We ran r²SCAN on a substitutional Al impurity at the Si site in Mg2Pd3Si (space group R-3m, no. 166) (1 in 4) and found that its unit-cell edge length a is 5.436 angstrom, its unit-cell edge length c is 11.31 angstrom, its mean distance between the dopant and its 6 nearest neighbours is 2.495 angstrom and its relative variation of the volume per atom is 0.783 %.
We ran GGA-PBEsol on RaBiSbO6 (space group C2, no. 5) (remark: doubtful) and found that its direction-averaged hole mass mh (harmonic mean) is 2.685 m_0.
We ran TM on a (10-10)-oriented slab of Mg5Cu (about 9 Å thick ({11-20} on the underlying hexagonal axes), with Zn for the outermost Mg) and found that its calculated bandgap energy is 0.00 eV.
We ran MVS on a substitutional Bi impurity at the Al site in RuAl2 (space group I4/mmm, no. 139) (1 in 18) (remark: doubtful) and found that its total spin magnetic moment of the cell is 2 μ_B and its highest spin moment of any atom is 0.304 μ_B.
When Co3CuAl4 (110) (space group P2/m, no. 10) (9.2 Å film) is calculated with HSE06 (remark: doubtful: it includes the strain energy of another functional's geometry), the surface energy σ is 2.00 J/m2.
When Pt2PdZn4 (space group I4/mmm) is calculated with GGA-PBEsol, the density of electronic states g(E) within roughly 0.4 eV on either side of the Fermi level is 0.282 states/eV per atom.
We ran MACE-MPA-0 (machine-learned potential) on ZnGaAlO4 (space group Imma) and found that its atomic volume is 10.3 A^3/atom.
We ran r²SCAN on a substitutional Pd impurity at the Au site in A15 V3Au (1 in 8) and found that its substitution energy E_sub is -0.78 eV.
We ran HSEsol on the (10-10) surface of Ag2Cr2TiSe6 (space group P-31m) (10.8 Å film) (remark: doubtful: this k-mesh is coarse for a metal) and found that its ionization potential is 5.62 eV.
When a (111) slab of ceria (CeO2) (6.2 Å film) is calculated with TASK, the conduction band minimum below the vacuum level is 3.90 eV. Experiment gives CeO2 (Fm-3m) an electron affinity of 4 eV (from conduction band minimum versus vacuum).
We ran r2SCAN+SOC on BaPt2GeBi (100) (space group P2_1/m, no. 11) (9.5 Å film) (remark: doubtful: it includes the strain energy of another functional's geometry) and found that its surface energy σ is 0.59 J/m2.
When a neutral Y antisite on the Te site (site 1 of 2) in Y4IrTe3 (space group Cmmm, no. 65) (32-atom cell) is calculated with r²SCAN, the density of electronic states g(E) within roughly 0.4 eV on either side of the Fermi level is 0.639 states/eV per atom.
When Ni2BiSbAsP (space group P21) is calculated with GGA-PBEsol, the atomic volume is 17.6 A^3/atom.
When a neutral C interstitial in TiHf5C5N (space group P2/m) (24-atom cell, from the pure elements) is calculated with GGA-PBEsol, the E_form is 3.89 eV.
When LaCuAlSi2 (100) (space group I-4m2, no. 119) (6.1 Å film) is calculated with r²SCAN, the WF is 3.79 eV.
We ran GGA-PBEsol on a (100)-oriented slab of Zr2ZnIn (about 11 Å thick ({110} on the underlying tetragonal axes), with Ga for the outermost In) and found that its mean nearest-neighbor separation is 2.904 angstrom, its geometric thickness (center to center of the outermost atoms) is 8.543 angstrom and its nearest-neighbour separation between a substitutional atom and the host film is 2.888 angstrom.
We ran PET-OMat-S (machine-learned potential) on CdHg4STe4 (space group Imm2) (remark: without LO-TO splitting) and found that its maximum zone-center phonon frequency (no LO-TO splitting) is 211 cm⁻¹.
When neutral O at an interstitial site in La7YCo3 (space group P3, no. 143) (33-atom cell, from the pure elements) is calculated with r²SCAN (remark: doubtful: this method may have relaxed the cell to another structure than the given one), the E_form is -5.72 eV.
We ran LDA on PbVO3Cl (001) (space group Pnma, no. 62) (10.7 Å film) (remark: doubtful: it includes the strain energy of another functional's geometry) and found that its surface energy σ is 0.33 J/m2.
When lead dioxide (100) (space group C2/m, no. 12) (7.8 Å film) is calculated with r²SCAN, the ionization potential is 7.83 eV.
When a neutral vacant C site (site 1 of 3) in Hf4VC5 (space group R-3m, no. 166) (30-atom cell) is calculated with HSE06, the density of electronic states g(E) within roughly 0.4 eV on either side of the Fermi level is 0.169 states/eV per atom.
When ordered TaW0.5Mo0.5C2 (space group P3m1, no. 156) is calculated with GGA-PBEsol, the enthalpy of formation is -0.24 eV/atom.
When a substitutional Co impurity at the Ni site in MgNiSi3 (space group C2/m, no. 12) (1 in 10) is calculated with GGA-PBEsol, the unit-cell edge length a is 3.740 angstrom, the unit-cell edge length b is 21.26 angstrom, the unit-cell edge length c is 3.812 angstrom, the mean distance between the dopant and its 5 nearest neighbours is 2.222 angstrom and the relative variation of the volume per atom is -0.086 %.
When Zr3ZnIn2 (110) (space group P4/mmm, no. 123) (8.7 Å film) is calculated with vdW-DF-cx (remark: doubtful: it includes the strain energy of another functional's geometry), the surface energy σ is 1.65 J/m2.
We ran LDA on Ag8In3 (space group C2/m, no. 12) (remark: doubtful: it includes the strain energy of another functional's geometry) and found that its enthalpy of formation is -0.04 eV/atom.
We ran SG4 on V3Mo2Ru (010) (space group Cmmm, no. 65) (19.2 Å film) and found that its WF is 4.49 eV.
When a neutral vacant Mo site (14-fold site) in Nb3WMo4 (space group P4/mmm, no. 123) (32-atom cell, from the pure elements) is calculated with r²SCAN, the E_form is 3.82 eV.
When Au5Cu (010) (space group Cmmm, no. 65) (12.2 Å film) is calculated with r²SCAN (remark: doubtful), the density of electronic states g(E) within roughly 0.2 eV on either side of the Fermi level is 0.241 states/eV per atom.
When BaCuSn (100) (space group P4/nmm, no. 129) (11.7 Å film) is calculated with LDA (remark: doubtful), the density of electronic states g(E) within roughly 0.2 eV on either side of the Fermi level is 0.523 states/eV per atom.
We ran r²SCAN on C substituting for B in BaPt4B4 (space group I4/m) (1 in 12) and found that its unit-cell edge length a is 8.473 angstrom, its unit-cell edge length c is 3.557 angstrom, its mean distance between the dopant and its 6 nearest neighbours is 2.221 angstrom and its relative variation of the volume per atom is 0.017 %.
We ran PET-OMat-S (machine-learned potential) on Nb8Mn (space group I4/mmm, no. 139) and found that its elastic stiffness c44 is 8.57 GPa, its VRH Poisson's ratio is 0.442, its longitudinal wave speed cL in a polycrystal is 4.949 km/s, its transverse elastic wave velocity in the polycrystal is 1.598 km/s and its Debye temperature from elastic constants is 208.7 K.
When KCNSe (010) (space group Pbcm, no. 57) (13.4 Å film) is calculated with r²SCAN, the mean nearest-neighbor separation is 1.760 angstrom, the extent of the slab's atomic coordinates along the surface normal is 12.55 angstrom and the minimum distance between any two atoms is 1.177 angstrom.